Computed values

AlB4Zr in Pmma (superlattice with 2/2 periodicity) was studied in HISS, where its density of electronic states g(E) within roughly 0.4 eV on either side of the Fermi level equals 0.126 states/eV per atom.
AsGa2In2N3 in Pm was studied in r2SCAN-L, where its density of electronic states g(E) within roughly 0.4 eV on either side of the Fermi level equals 0.109 states/eV per atom.
Lu2ZnIn in P4/mmm was studied in r²SCAN, where its density of electronic states g(E) within roughly 0.4 eV on either side of the Fermi level equals 0.536 states/eV per atom and its highest Gamma-point phonon wavenumber of the calculated cell equals 158.3 cm⁻¹.
Within BEEF-vdW, B2GaN2Sb in P3m1 is found to have a density of electronic states g(E) within roughly 0.4 eV on either side of the Fermi level of 0.177 states/eV per atom.
Within optB86b-vdW, Cu3V2O8 in P-1 is found to have a density of electronic states g(E) within roughly 0.4 eV on either side of the Fermi level of 0.260 states/eV per atom, a spin polarization near EF of -26.75 % and a largest on-site spin moment of 0.570 μ_B.
Within r²SCAN, Mo2C in P-3m1 is found to have a density of electronic states g(E) within roughly 0.4 eV on either side of the Fermi level of 0.529 states/eV per atom.
Within LDA, CuAu-I-type MnPd (+0.5% biaxial strain parallel to (001)) is found to have a density of electronic states g(E) within roughly 0.4 eV on either side of the Fermi level of 0.510 states/eV per atom and a largest on-site spin moment of 3.608 μ_B. Experiment gives unstrained MnPd (CuAuI type, P4/mmm) an ordered moment of 4.4 μB (for Mn, 298 K, neutron diffraction).
Within GGA-PBEsol, Pt2Cu5Ag in I4/mmm is found to have a density of electronic states g(E) within roughly 0.4 eV on either side of the Fermi level of 0.427 states/eV per atom, a GH of 59.17 GPa, a polycrystalline Young's modulus (Hill) of 160.8 GPa, a highest Gamma-point phonon wavenumber of the calculated cell of 257.7 cm⁻¹, a Voigt-Reuss-Hill Poisson ratio ν_VRH of 0.358 and a longitudinal wave speed cL in a polycrystal of 4.536 km/s.
Within r²SCAN, A15 SnZr3 in Pm-3n is found to have a density of electronic states g(E) within roughly 0.4 eV on either side of the Fermi level of 1.213 states/eV per atom and a highest Gamma-point phonon wavenumber of the calculated cell of 238.9 cm⁻¹.
Within vdW-DF-cx, Ge4Pb5Si3 in P3m1 is found to have a density of electronic states g(E) within roughly 0.4 eV on either side of the Fermi level of 0.299 states/eV per atom.
Within optPBE-vdW, BiLuScTe in P1 is found to have a density of electronic states g(E) within roughly 0.4 eV on either side of the Fermi level of 0.589 states/eV per atom and a ΔE_mix vs. R-3m Sc2BiTe and R-3m Lu2BiTe of -0.484 meV per atom.
RhSiY in P4/nmm was studied in LDA, where its density of electronic states g(E) within roughly 0.4 eV on either side of the Fermi level equals 0.646 states/eV per atom.
Within TM, AlAs4BGa4N2 in Cm is found to have a density of electronic states g(E) within roughly 0.4 eV on either side of the Fermi level of 0.080 states/eV per atom.
Within LDA, InSb in P4/nmm is found to have a density of electronic states g(E) within roughly 0.4 eV on either side of the Fermi level of 0.351 states/eV per atom.
AgAl4Co4Ru in P2/m was studied in r²SCAN, where its density of electronic states g(E) within roughly 0.4 eV on either side of the Fermi level equals 0.519 states/eV per atom, its spin polarization near EF equals -19.12 % and its largest on-site spin moment equals 1.816 μ_B.
Within AM05, AlIrRuTa in R3m is found to have a density of electronic states g(E) within roughly 0.4 eV on either side of the Fermi level of 0.894 states/eV per atom.